Computed values

1. α-cristobalite SiO2(101) with 4.9 single silanols per nm², etch step (*O)2SiF2 + PF5(g) → (*O)SiF3 + *OPF4 (PF5 breaking the Si-O back bond; once the site has reacted with 1 HF), 1.63 nm² cell: transition-state theory on r2SCAN+rVV10 (remark: this method missed its lab check on barriers; a barrierless path may exist) log10 of the reaction rate per free site in s⁻¹ from the gas phase at 1 Torr and 25 °C -21.0, log10 of the reaction rate per free site in s⁻¹ from the gas phase at 1 Torr and 250 °C -12.5, log10 of the reaction rate per free site in s⁻¹ from the gas phase at 1 Torr and 600 °C -7.8, log10 of the elementary-step rate constant in s⁻¹ from the adsorbed state at T = 25 °C -15.3, log10 of the elementary-step rate constant in s⁻¹ from the adsorbed state at T = 250 °C -4.7, log10 of the elementary-step rate constant in s⁻¹ from the adsorbed state at T = 600 °C 0.9
2. formation of rearranged CF₃C⁺ from CF₃CO⁺ by O-atom loss in the gas phase, parent molecule: trifluoroacetyl radical: ωB97M-V//ωB97X-D3(BJ) (remark: not checked against measurements) ΔE of dissociation at 0 K 7.88 eV
3. amorphous oxide with a metal composition of In:Ga:Zn = 1:2:1, O atom (neighbours Ga at 1.84 Å (which has 4 O), Ga at 1.86 Å (4 O), Zn at 1.90 Å (4 O); 2.65 Å from the defect) at an O vacancy holding one H (charge +1; as H on metal; the missing O was bonded to 3 Ga; nearest metals Ga at 1.7 Å, Ga at 2.7 Å, Zn at 3.2 Å, Ga at 3.3 Å and Zn at 3.5 Å): LAK on r2SCAN geometries (remark: such values missed their lab check; a learned potential made the glass) NQCC C_Q for ¹⁷O 5.40 MHz, asymmetry parameter of the nuclear quadrupole interaction 0.38
4. a-InGaO (In:Ga = 3:1), In atom (bonded to 6 O at 2.06 to 2.30 Å), defect-free, melt-quenched sample 2: LAK on r2SCAN geometries (remark: such values missed their lab check, which had only other elements; a learned potential made the glass) C_Q(¹¹⁵In) 202 MHz